Task: estimate the r2SCAN result for Ni6S5 in Cmc2_1.
Answer: per-atom electron population of the occupied Ni(3d) states 8.7, DOS-weighted average of E − E_F over occupied Ni 3d states -2.31 eV, per-atom electron population of the occupied S(3p) states 4.6 and DOS-weighted average of E − E_F over occupied S 3p states -4.99 eV